DFT results

Crystal	Space group	Case	experiment	Method	Remark	Result
AuMnS$_2$ (gold manganese sulfide)	R$\bar{3}$m	-	-	LDA	-	volume 16.0 Å³ per atom
intermetallic Sc$_2$Co$_3$Al	R$\bar{3}$m	-	-	PBEsol+DMFT	-	largest lasting moment of a d shell in the paramagnet 0.260 μB; largest instantaneous moment of a d shell 1.433 μB; mass enhancement of the quasiparticles 1.378
intermetallic La$_2$Rh$_2$Ag	P2/m	ε$_{biax}$ = -1.2% in the (001) plane	-	PET-MAD-S 1.6 (machine-learned potential)	-	energy relative to the unstrained cell 3.143 meV/atom; mean in-plane stress, positive in tension -1.820 GPa
Rb$_4$AuCl$_3$ (rubidium gold chloride)	Cmmm	using the Rb$_4$AuBr$_3$ cell parameters	-	PBEsol	-	static dielectric constant 7.8
Pb$_2$ZnSn$_3$Se$_6$ (lead zinc tin selenide)	C2/m	using the Pb$_2$CdSn$_3$Se$_6$ cell parameters	-	r2SCAN	-	mean distance to the nearest neighbour 2.755 Å; mean distance from the Zn site to its 6 nearest neighbours 2.817 Å
MnTeF	P3m1	-	-	r2SCAN+SOC	not the ground state	density of states within about 0.2 eV of the Fermi level 0.253 states/eV per atom; largest spin moment on one atom 4.369 μB; largest orbital moment on one atom, in size 0.010 μB
Li$_2$MgGeSeS$_3$	P1	-	-	r2SCAN	doubtful	hole mass (harmonic mean over directions) 0.798 m_e
Bi2Te3-type In2Te3	R-3m	-	In2Te3 (F-43m): band gap 1.0 eV (298 K)	HSE06	-	theoretical band gap 0.00 eV
VHf$_2$S$_2$Se$_4$	C2	-	-	r2SCAN+rVV10	without LO-TO splitting	highest zone-center phonon frequency 319 cm⁻¹
ZrHf3Al2C2	P3m1	-	-	HSE06	doubtful: it includes the strain energy of another functional's geometry	formation energy -0.80 eV per atom
MgTiCuZn	F-43m	at 20 GPa	-	OFR2	-	density of states within about 0.2 eV of the Fermi level 0.458 states/eV per atom; mean Fermi velocity 4.593 10⁵ m/s
diamond (C)	-	under +1.5% shear between [110] and [001]	-	r2SCAN	-	mean distance to the nearest neighbour 1.533 Å; shortest distance from C to its first shell of neighbours 1.533 Å; longest distance from C to its first shell of neighbours 1.553 Å